When a bilayer of BiTeCl (Te-Bi-Cl from the bottom) in AbC CaB stacking (site order: bottom to top, uppercase = anion) is calculated with optB86b-vdW (remark: not checked against measurements; sensitive to the choice of valence shells), the total energy referenced to the AbC AbC stacking order is 93.55 meV per unit cell and the vertical distance between the nearest atomic planes of adjacent layers is 3.787 Å.
When the band of the Si-O stretch of OH bonded to Hf and Si (one mode per cell) at the reacting site before the step O-HfCl3* + NH3 → O-HfCl2(NH2)* + HCl (earlier: HfCl4 binds at O-H and loses Cl as HCl) on (101) surface of α-cristobalite SiO2 with 4.9 Q³ silanols/nm² (cell covering 1.6 square nanometres) is calculated with DFT-PBEsol (remark: not checked against measurements; less sure, as it couples to atoms that were held; rough, from few k-points), the IR band intensity per simulation cell (sum over both field directions parallel to the surface) is 280 km/mol.